Si0.5Ge0.5(100), with OH on each dimer's Si and H on its Ge, on alternate sides of the row, surface Si atom (bonded to Si and 2 Ge, and to C of the adsorbate; 1.5 Å below the adsorbate-free surface's top heavy atom) beside reacted AlEt3 (split into C4H11AlO (with OH from the slab, with no bond to the surface) and C2H5 (on Si)), coverage 0.82 per nm² | r2SCAN on r2SCAN+rVV10 geometries (remark: one random arrangement of the alloy; other products may be lower) | Bader atomic charge q(Si) in the electronic ground state 0.92 e | net Bader charge of the core-ionized silicon atom, core-hole charge included -0.27 e
intermediate in the aqueous cleavage of the Si-C bond of SiH-CH2 at a corner of the cage Si4(CH2)6, whose other corners bear H (a cluster model of SiC) by OH⁻, 3 further explicit waters, etchant at 1 mol/L, direct path with no adduct; at this point: with the bond broken and a new group on the center | ωB97M-V/SMD//B3LYP-D4 | net atomic charge of the silicon centre from intrinsic atomic orbitals 1.41 e | intrinsic atomic orbital (IAO) charge of the departing carbon -1.20 e | Wiberg bond order of the new Si–O bond 0.73
an extra Ag atom in amorphous Zn2SiO4, charge +1, mean over cells | RPA on r2SCAN's orbitals (remark: not checked against measurements; a learned potential made the glass; from 1 of 2 cells) | r2SCAN-referenced change in the barrier to diffuse 10 Å away from the lowest site 0.23 eV
hydroxylated bixbyite In2O3(111), with 3.4 bridging OH per nm², N atom (in C4H13N2Si; bonded to 2 C and Si) of the adsorbed product of the step O-H* + SiH(NMe2)3 → O-SiH(NMe2)2* + HNMe2, coverage 0.56 per nm² | r2SCAN+rVV10 (remark: the product may have lower forms) | nitrogen–carbon bond length 1.45 Å | nitrogen–silicon bond length 1.70 Å | height z (z = 0 at the top heavy atom of the adsorbate-free surface) 2.6 Å
GaN with Si3N4 films on its polar faces, N atom (bonded to 4 Ga at 1.87 to 2.02 Å; 3.2 Å from the defect's centre; 5.9 Å into the GaN from the interface at the N face (000-1) of GaN) at an N vacancy (charge +3; 6.0 Å into the GaN from the interface at the N face (000-1) of GaN) in a stack | r2SCAN ΔSCF on HSE06 geometries (remark: atoms' shifts narrowly missed their lab check; one small model of the interface; a final state kept from drawing electrons into an empty level) | N 1s core-level shift (CLS) from the mean binding energy inside the GaN in the absence of the defect 1.33 eV
HfO2(-111) (monoclinic, fluorinated surface, 18.3 F/nm²), ligand transfer F* + SnCl4 → Cl* + SnFCl3, which hands Cl to a top Hf atom (originally bonded to 5 F and 3 O), 1.31 nm² slab cell | HSE06-D3(BJ)//r2SCAN+rVV10 (remark: r2SCAN+rVV10 missed its lab check on barriers; a higher saddle may lie on the way; a lower path may exist; a more strongly bound state lies off this path; the saddle may be that of another motion; the starting site has a lower form; the surface is metastable, as it has a lower form) | overall energy barrier, desorption included (largest energy rise from any state to any later state) 1.40 eV
SrTiO3(001) (tetragonal, SrO-terminated), bare before adsorption of 14.9 HF per nm², 1.21 nm² slab cell | r2SCAN+rVV10 (remark: a rebuilt layer, which a real surface needn't reach; from a provisional projection) | ICOHP(H-O), mean for added H bonded to 1 O -9.23 eV | avg. H-O bond order from ICOBI, added H on 1 O 0.73
sapphire (aluminum(III) oxide), Au(Al), overall spin moment 1 μB when the defect charge is +1, 2 μB when it is 0 | HSE06 | ΔQ (+1/0) 1.83 amu^½ Å | peak atomic displacement for the +1/0 charge-state pair 0.13 Å